With r2SCAN+rVV10, we obtain for a 2D sheet of Sn2SSe3 in Pm (2 layers) a hole effective mass (harmonic mean over directions) of 0.400 m_0.

With HSEsol, we obtain for Cl substituting for S (site 2 of 2) in SnPtS2Se2 in P3m1 (1 in 8) (remark: doubtful) a cell spin magnetic moment of 0.500 μB and a largest single-site spin moment (m_max) of 0.050 μB.